First-principles data

According to hybrid DFT (HSE06), the interfacial Si hop in Si(001)/SiO$_2$ at ε = -3.0% (model B, path O-Si⁴⁺-O around site 1, θ(Si-O-Si) = 123°, 150°) has a form. energy w.r.t. the atom in c-Si of 4.51 eV, a final-state energy relative to the initial state of the hop of -0.837 eV and a hopping barrier of 0.455 eV.